DFT results

Mo2WTaN4 (space group Pmm2) was studied in PET-OMAD-S (machine-learned potential), where its shear modulus (Hill average) equals 146.7 GPa, its Young's modulus (Hill average) equals 384.4 GPa, its Poisson's ratio (Hill average) equals 0.310, its longitudinal speed of sound in a polycrystal equals 6.516 km/s, its transverse speed of sound in a polycrystal equals 3.419 km/s and its elastic Debye temperature equals 526.1 K.
Within PW91, SnCuO2 (space group P4mm) (+4.5% uniaxial strain parallel to [001]) is found to have a density of states within about 0.2 eV of the Fermi level of 0.400 states/eV per atom and a mean Fermi velocity of 3.438 10⁵ m/s.
Within DFT (LDA), MnRuGd2O6 (space group Fm-3m) is found to have a density of 8.710 g/cm³, a mean distance to the nearest neighbour of 2.015 Å, a lattice constant a of 7.559 Å and a mean distance from the Gd site to its 12 nearest neighbours of 2.673 Å.
BiSbTe3 (space group R3m) was studied in PBE+D3(BJ), where its density equals 7.287 g/cm³, its mean distance to the nearest neighbour equals 3.063 Å, its lattice constant a equals 4.330 Å, its lattice constant c equals 30.04 Å and its mean distance from the Te site to its first shell of neighbours equals 3.118 Å.
Within DFT (r2SCAN), VTa3N4O4 (space group Cm) (+3% uniaxial strain parallel to [010]) is found to have a calculated band gap of 1.48 eV.
Within DFT (PBE), SnTiPb2O6 (space group Pmm2) is found to have a volume of 13.8 Å³ per atom.
Sr2TiMnO6 (space group P4/mmm) (+2.4% uniaxial strain along [110]) was studied in DFT (PBE) (remark: not the ground state; doubtful), where its density of states within about 0.2 eV of the Fermi level equals 0.102 states/eV per atom and its spin polarisation near the Fermi level equals 84.37 %.
TaSbO5 (space group Cmmm) was studied in PBE0@PBE, where its calculated band gap equals 2.62 eV.